Simulation summary

Q: What does r2SCAN+rVV10 give for the etch step *MoF3 + *F → MoF4(g) (the Mo is an adatom, and takes F from the terrace) on Mo(110) with 0.9 F/nm² on the terrace (simulation cell with a 1.12 nm² cross-section parallel to the surface) (remark: not checked against measurements; a structure isn't fully relaxed; the open-shell product is less sure)?
A: The desorption energy of the gaseous product (from its lowest adsorbed form found) is 4.53 eV.